V28O43 (space group P2) | DFT-r2SCAN | heat of formation: -2.62 eV atom⁻¹
tetragonal BaSrSc2Rh4 intermetallic (space group P4/mmm) | DFT-r2SCAN | heat of formation: -0.51 eV atom⁻¹
Mo2Al3Si (space group C2) | DFT-r2SCAN | heat of formation: -0.31 eV atom⁻¹
cubic Pr4MgNi intermetallic (space group F-43m) | DFT-r2SCAN | heat of formation: -0.15 eV atom⁻¹
tetragonal Ti3Pd5In intermetallic (space group P4/nmm) | DFT-r2SCAN | heat of formation: -0.60 eV atom⁻¹
monoclinic Ac2BeO4 (actinium beryllium oxide) (space group P2_1/c) | DFT-HSE06 | heat of formation: -3.24 eV atom⁻¹
K2ZnSnTe4 (space group I-42m) | r2SCAN+rVV10 | heat of formation: -0.77 eV atom⁻¹
Ta3Ru4In2 (space group I4/mmm) | DFT-r2SCAN | heat of formation: -0.31 eV atom⁻¹